Computed values

Task: estimate the r2SCAN meta-GGA result for a CoNi3(1 1 0) slab (P4/mmm) (5.2 Å slab) (remark: doubtful: it includes the strain energy of another functional's geometry).
Answer: γ_surf 2.54 J m⁻²

Task: estimate the HSE06 hybrid DFT result for K2LiSb (Cmcm).
Answer: E_f -0.55 eV/atom

Q: What does rMS-RPBEl give for Sc2RhZn (P4/mmm)?
A: The DOS within ~0.2 eV of EF is 0.580 states/eV per atom and the average Fermi velocity is 4.679 10⁵ m/s.

Task: estimate the DFT (PBEsol) result for Y3Rh2AgIn3 (P31m).
Answer: DOS within ~0.4 eV of EF 0.614 states/eV per atom

Task: estimate the DFT (PBEsol) result for a Mo3MnAl2C2(11-20) slab (P3m1) (7.4 Å slab).
Answer: net magnetic moment μ 0.28 μ_B/atom

Q: What does TASK give for an Au5Ag4In2(0 1 0) slab (Pbam) (9.3 Å slab)?
A: The E_vac − EF is 4.26 eV.

Task: estimate the r2SCAN meta-GGA result for a Sc2SbSe(0 0 1) slab (Pmmn) (13.8 Å slab).
Answer: DOS within ~0.2 eV of EF 0.496 states/eV per atom

Task: estimate the PET-OMat-S (machine-learned potential) result for a Mg3Zn3S5Se(0 1 0) slab (Cm) (5.9 Å slab).
Answer: γ_surf 0.51 J m⁻²

Task: estimate the DFT (PBEsol) result for Mn2Fe5Co (R3m).
Answer: lattice parameter a 2.417 Å, lattice constant c 47.38 Å, density ρ 9.315 g/cm³, average nearest-neighbor distance 2.397 Å and minimum interatomic distance 2.384 Å

Task: estimate the WC result for Ti3NbGe5Si3 (P2).
Answer: DOS within ~0.4 eV of EF 0.321 states/eV per atom

Task: estimate the DFT (PBEsol) result for RbKN4 (C2/m).
Answer: volume 19.2 Å^3/atom

Q: What does HSE06 hybrid DFT give for Br substituting for I in SrHOI (C2/m) (25% Br)?
A: The b lattice parameter is 4.366 Å, the lattice constant c is 7.558 Å and the mean dopant-site bond length (CN = 2) is 3.234 Å.

Q: What does HSE06 hybrid DFT give for Mn4CoPd2Ni (I4/mmm)?
A: The theoretical energy band gap is 0.00 eV.

Task: estimate the r2SCAN meta-GGA result for Hf substituting for Zr (site 4 of 4) in Zr4VCN4 (Cm) (1 in 12).
Answer: DOS within ~0.4 eV of EF 0.387 states/eV per atom

Q: What does r2SCAN meta-GGA give for La6AlSb2 (P-62m)?
A: The volume is 32.6 Å^3/atom.

Q: What does HSE06 hybrid DFT give for Cs2MnSnTe4 (Fddd)?
A: The largest local spin magnetic moment μ_spin is 4.537 μB.

Task: estimate the N12 result for a nanosheet of TiSe2 (R-3m) (2-layer-thick film) (remark: doubtful).
Answer: E_vac − EF 5.11 eV

Task: estimate the PET-OMat-S (machine-learned potential) result for Co3SiGe2 (P-3m1).
Answer: G_VRH 22.38 GPa, E_VRH 64.15 GPa, highest zone-center phonon frequency of the computed cell 269.4 cm^-1, mixing energy relative to CoSi and CoGe in the Pm-3m structure 26.42 meV atom⁻¹, Voigt-Reuss-Hill Poisson ratio ν_VRH 0.433 and isotropic aggregate VP 4.838 km/s

Q: What does r2SCAN+SOC give for a neutral Sc-site vacancy (site 2 of 3) in Sc5AsSe4 (Immm) (30-atom supercell, elemental reference states) (remark: doubtful: it includes the strain energy of another functional's geometry)?
A: The energy of formation is 0.37 eV.

Q: What does r2SCAN meta-GGA give for a thin film exposing the (111) face of EuPd3 (~7 Å thick, outermost Eu replaced by Sc)?
A: The DOS within ~0.2 eV of EF is 0.959 states/eV per atom, the spin polarization near EF is 54.23 % and the largest local spin magnetic moment μ_spin is 6.497 μB.

Task: estimate the DFT-LDA result for CdHg4SeS3Te (C222) (remark: doubtful: it includes the strain energy of another functional's geometry).
Answer: E_f -0.32 eV/atom

Q: What does r2SCAN meta-GGA give for a substitutional Cs impurity at the Ba site (7-fold site) in Ba3VO6 (Cmc21) (dopant: Cs, 8.33%) (remark: doubtful)?
A: The theoretical largest gap near EF is 1.554 eV and the theoretical E_gap (HOMO-LUMO) is 0.131 eV.

Task: estimate the r2SCAN+rVV10 result for a SrVZnF6(11-20) slab (P312) (10.8 Å slab).
Answer: electron affinity χ 2.64 eV

Q: What does r2SCAN meta-GGA give for UTcC2 (Pnma)?
A: The E_f is -0.29 eV/atom.